When an O atom (bonded to 4 In; to 2 In and 1 Ga without the defect; 2.11 Å from the defect) at an O vacancy holding one H (charge -1; as H on metal; the missing O was bonded to 2 In and 1 Ga; nearest metals In at 1.6 Å, In at 2.0 Å, In at 2.9 Å, In at 3.5 Å and Ga at 3.5 Å) in amorphous InGaZnO4 of low density (5.24 g/cm³) is calculated with LAK on r2SCAN geometries (remark: such values missed their lab check; a learned potential made the glass; metals trap two of the electrons, and in HSE06 such forms are almost never as stable as charge +1), the ¹⁷O C_Q is 2.58 MHz.